{"compound": "MgHg3SeTe3", "space_group": "P4/mmm", "method": "SCAN", "remark": "doubtful: it includes the strain energy of another functional's geometry", "enthalpy of formation [eV atom⁻¹]": -0.26}
{"compound": "orthorhombic VCoSi", "space_group": "Pnma", "method": "rVV10", "enthalpy of formation [eV atom⁻¹]": -0.52}
{"compound": "Fe3C2", "space_group": "Pnma", "method": "LDA", "remark": "doubtful: it includes the strain energy of another functional's geometry", "enthalpy of formation [eV atom⁻¹]": 0.02}
{"compound": "cubic PtS2", "space_group": "Pa-3", "method": "MACE-MPA-0 (machine-learned potential)", "remark": "doubtful: it includes the strain energy of another functional's geometry", "enthalpy of formation [eV atom⁻¹]": -0.07, "measured": "PtS2 (P-3m1): formation enthalpy = -26.64 kcal/mol (298 K)"}
{"compound": "monoclinic InAlAsSb", "space_group": "Pm", "method": "PET-MAD-S 1.6 (machine-learned potential)", "enthalpy of formation [eV atom⁻¹]": -0.33}
{"compound": "GaAlO3", "space_group": "R32", "system": "R32 order with 29% unlike pairs", "method": "MACE-MPA-0+D3(BJ) (machine-learned potential)", "enthalpy of formation [eV atom⁻¹]": -2.66}
{"compound": "cubic Ge2ZrSnO6", "space_group": "Fm-3m", "method": "GGA-PBE", "enthalpy of formation [eV atom⁻¹]": -1.52}
{"compound": "orthorhombic NaNiPO4", "space_group": "Pnma", "method": "PBE+U", "enthalpy of formation [eV atom⁻¹]": -2.33}